Simulation summary

[HSE06 hybrid DFT] AgZnCdTlS4 (Ama2): formation energy from the elements = -0.50 eV/atom
[v2-sregTM] Ni3Sn (Fm-3m): DOS within ~0.2 eV of E_F = 0.704 states/eV per atom, average electron speed at the Fermi level = 4.650 10⁵ m/s
[r2SCAN meta-GGA] SrCu3O4 (Cmmm): a-axis lattice constant = 5.469 Å, lattice parameter b = 10.92 Å, lattice constant c = 3.559 Å, calculated density = 5.350 g/cc, average nearest-neighbor distance ⟨d_NN⟩ = 2.013 Å
[HSE06+D3(BJ)] C26H10F4S4 (P2_1/c), at 1.5 GPa (remark: doubtful): hole effective mass m_h* harmonically averaged over directions = 4.342 m_e
[PET-OMat-S (machine-learned potential)] ZnAg2SiTe3S (P1): minimum optical phonon frequency ω_min at the Γ point (imaginary modes negative) = 23.59 cm⁻¹
[rVV10] NiO2 (P4_2/mnm): DOS within ~0.2 eV of E_F = 0.927 states/eV per atom, spin polarization near the Fermi level = -54.84 %, highest spin moment of any atom = 0.214 μ_B, structural energy difference relative to the P-3m1 form = 80.86 meV per atom
[HSE06 hybrid DFT] Na2ZnSiTe4 (I-4) (remark: doubtful: it relaxed to a cell whose proportions differ from the given one's by over 8%): effective mass of electrons = 1.32 m_e
[BEEF-vdW] In13C2 (R-3m): formation energy from the elements = 0.44 eV/atom
[r2SCAN meta-GGA] V2PdSi2 (P4/mbm), -0.75% biaxial strain in the (001) plane: a-axis lattice constant = 6.210 Å, lattice constant c = 3.436 Å, calculated density = 6.627 g/cc, average nearest-neighbor distance ⟨d_NN⟩ = 2.393 Å, shortest bond length from Pd to its first coordination sphere = 2.431 Å, distance from Pd to its farthest first-shell neighbor = 2.431 Å
[r2SCAN meta-GGA] Fr2PdF6 (Fm-3m): average volume per atom = 21.5 Å3/atom
[DFT (PBEsol)] Hg3ZnTe4 (Amm2) (remark: without LO-TO splitting): highest-frequency Γ mode without LO–TO splitting = 159 cm⁻¹
[DFT (PBEsol)] orthorhombic BaSi2: effective mass of electrons = 0.33 m_e